DFT results

Formula, Symmetry, Functional, Remark, Highest Γ-point phonon frequency [cm⁻¹]
FeTaF₆, Fm3̄m, DFT (PBEsol), without LO-TO splitting, 581